Calculated properties

We ran PET-OMat-S+D3(BJ) (machine-learned potential) on monoclinic Ga1 In3 N6 Sc2 [No. 8] (-1% biaxial strain in the (100) plane) and found that its strain energy Es is 2.303 meV/atom and its ⟨σ∥⟩ (tension positive) is -3.243 GPa.

We ran PET-OMAD-S (machine-learned potential) on HfNb4N5 [I4/m] (+3% shear strain between [001] and [100]) and found that its strain energy Es is 2.717 meV/atom and its shear stress is 2.622 GPa.

We ran PET-OMat-S+D3(BJ) (machine-learned potential) on tetragonal Al1 O6 Pb2 Ta1 [No. 123] (+1.5% shear strain between [001] and [110]) and found that its strain energy Es is 0.952 meV/atom and its shear stress is 1.638 GPa.

When a sheet of SnPtS4 (+1% biaxial strain in its plane) is calculated with PET-OMat-S (machine-learned potential), the strain energy Es is 2.269 meV/atom and the average in-plane stress (tensile positive) is 0.936 N/m.

We ran DFT-PBEsol on trigonal ordered Hg0.25Mg0.75S0.5Se0.5 [No. 156] (-3% biaxial strain in the (11-20) plane) and found that its strain energy Es is 9.266 meV/atom and its ⟨σ∥⟩ (tension positive) is -1.822 GPa.

We ran MACE-MPA-0 (machine-learned potential) on orthorhombic Ga10 Hf1 Mn2 Sr1 [No. 47] (+2.4% biaxial strain in the (001) plane, other dimensions held) and found that its strain energy Es is 9.616 meV/atom and its ⟨σ∥⟩ (tension positive) is 3.249 GPa.

When orthorhombic Co5 Ge6 Ru1 Zr1 [No. 35] (-1.5% biaxial strain in the (010) plane) is calculated with MACE-MPA-0 (machine-learned potential), the strain energy Es is 7.239 meV/atom and the ⟨σ∥⟩ (tension positive) is -5.838 GPa.

We ran rigid-ion Morse (force field) on rhombohedral ordered Ba0.5Sr0.5O [No. 166] (-2.4% biaxial strain in the (11-20) plane) and found that its strain energy Es is 8.332 meV/atom and its ⟨σ∥⟩ (tension positive) is -3.076 GPa.

When SnCSi6 [P-42m] (+2.25% uniaxial strain along [001]) is calculated with RPBE, the strain energy Es is 3.145 meV/atom and the σ_uniaxial (tensile > 0) is 2.412 GPa.

We ran PET-MAD-S 1.6 (machine-learned potential) on tetragonal Ca1 H4 Rb2 [No. 139] (-3% biaxial strain in the (110) plane) and found that its strain energy Es is 5.249 meV/atom and its ⟨σ∥⟩ (tension positive) is -1.402 GPa.

When trigonal ordered Ge0.875Si0.125 [No. 156] (-2.25% uniaxial strain along [11-20]) is calculated with DFT-PBEsol, the strain energy Es is 4.899 meV/atom and the σ_uniaxial (tensile > 0) is -2.965 GPa.

We ran DFT (LDA) on GeSi5N8 [Pm] (-2.25% biaxial strain in the (100) plane, other dimensions held) (remark: doubtful) and found that its strain energy Es is 20.92 meV/atom.

We ran GFN1-xTB (tight binding) on trigonal ordered In0.75Ga0.25N [No. 156] (+3.6% biaxial strain in the (10-10) plane, other dimensions held) and found that its strain energy Es is 23.12 meV/atom and its ⟨σ∥⟩ (tension positive) is 5.897 GPa.

We ran vdW-DF-C09 on 2H-tungsten(IV) selenide [No. 194] (+2.4% biaxial strain in the (0001) plane) and found that its strain energy Es is 15.95 meV/atom and its ⟨σ∥⟩ (tension positive) is 5.015 GPa.

When rhombohedral Bi1 Li4 Nb2 O12 Ta1 [No. 146] (+3% uniaxial strain along [0001], other dimensions held) is calculated with optB88-vdW (remark: doubtful: it includes the strain energy of another functional's geometry), the strain energy Es is 1.310 meV/atom.

When trigonal Al1 C1 Hf1 Nb1 [No. 164] (+1.5% uniaxial strain along [0001]) is calculated with PET-MAD-S 1.6 (machine-learned potential), the strain energy Es is 2.378 meV/atom and the σ_uniaxial (tensile > 0) is 2.568 GPa.

When hexagonal ordered W0.5Mo0.5S2 [No. 187] (+2% uniaxial strain along [1-100], other dimensions held) is calculated with PBE+D3(BJ), the strain energy Es is 4.708 meV/atom and the σ_uniaxial (tensile > 0) is 4.515 GPa.

We ran MACE-MPA-0 (machine-learned potential) on PdTe2 [P-3m1] (-1% uniaxial strain along [1-100]) and found that its strain energy Es is 0.473 meV/atom and its σ_uniaxial (tensile > 0) is -0.595 GPa.

We ran EAM (force field) on L10 NiFe (+1.5% uniaxial strain along [100], other dimensions held) and found that its strain energy Es is 3.588 meV/atom and its σ_uniaxial (tensile > 0) is 7.175 GPa.

When η2-AlCu (+2.4% uniaxial strain along [001], other dimensions held) is calculated with PET-MAD-S 1.6 (machine-learned potential), the strain energy Es is 4.418 meV/atom and the σ_uniaxial (tensile > 0) is 4.195 GPa.

We ran EAM (force field) on tetragonal Au1 Pb4 Pd1 [No. 97] (+1.2% biaxial strain in the (001) plane) (remark: doubtful: it relaxed to a cell whose proportions differ from the given one's by over 8%) and found that its strain energy Es is 1.335 meV/atom and its ⟨σ∥⟩ (tension positive) is 0.693 GPa.

We ran DFT-PBE on V3C2F [P-4m2] (+2.4% biaxial strain in the (001) plane) (remark: doubtful) and found that its strain energy Es is 11.14 meV/atom.

When tetragonal Mo1 O6 Sr2 Ti1 [No. 87] (+1% biaxial strain in the (110) plane) is calculated with MACE-MPA-0 (machine-learned potential), the strain energy Es is 2.258 meV/atom and the ⟨σ∥⟩ (tension positive) is 2.808 GPa.

When orthorhombic Ca2 Cr2 O5 [No. 55] (+2% biaxial strain in the (001) plane, other dimensions held) is calculated with DFT-r2SCAN (remark: not the ground state; doubtful), the strain energy Es is 7.848 meV/atom.